Computed values

According to PBEsol on HSE06 geometries, Ni on Si's site in 3C-SiC (space group F-43m) (3C polytype, charge +1, spin 1/2, about C3v symmetry, nucleus: Si with 4 C at 1.88 to 1.89 Å, 3.07 Å from the atom with the most spin, mean of 3 alike) (remark: the isotropic part lacks core polarization) has an isotropic hyperfine constant a(²⁹Si) of 8.77 MHz and a ²⁹Si anisotropic hyperfine parameter b (with A∥ = a + 2b) of 0.01 MHz.